C4H6AgN3 (I-42d); HSE; calculated direct band gap 4.45 eV; calculated energy gap including spin-orbit interaction 4.23 eV
YScCo2Ge2 (P-3m1); r²SCAN; CIELAB lightness 71; color coordinate a* 2; b* 7; metric chroma C*ab 7
VS2 (C2/m); r²SCAN+rVV10; atomic volume 18.1 Å3/atom
Cs2RbAuF6 (Fm-3m); r²SCAN; mean net atomic charge of Cs from Bader analysis 0.93 e; mean net atomic charge of Rb from Bader analysis 0.90 e; mean net atomic charge of Au from Bader analysis 1.56 e; mean net atomic charge of F from Bader analysis -0.72 e
CaFe3Si2 (P6_3/mmc); r²SCAN; saturation magnetisation μ_0M_s 0.74 T; DOS spin polarization at EF -22 %
Ca3YS4 (Cmmm); r²SCAN; bare conduction-electron plasma energy Ep 3.55 eV; smallest eigenvalue of the unscreened plasma frequency tensor 3.33 eV; lowest-energy plasmon 1.67 eV; interband absorption edge 4.07 eV; optical transparency window width ΔE above the plasmon 2.40 eV; solar energy absorption of an opaque layer 65 %
Mg3ZnAl3Ge2 (P-62m); r²SCAN; occupation n_3d per Zn atom 9.9; mean energy of the filled zinc 3d states measured from the Fermi level -8.20 eV; occupation n_3p per Al atom 2.6; mean energy of the filled aluminum 3p states measured from the Fermi level -4.31 eV; occupation n_4s per Ge atom 1.5; mean energy of the filled germanium 4s states measured from the Fermi level -9.02 eV
Ca2NiIrO6 (P21/c); r²SCAN+U shifted to the HSE06 gap; zero-frequency electronic refractive index 2.61; electronic dielectric constant 6.80; real part of the complex refractive index at 589 nm 3.47; optical birefringence (λ → ∞) 0.097; birefringence Δn at 589 nm 0.564; photon energy hν at the 1 per micron onset of direct absorption 1.92 eV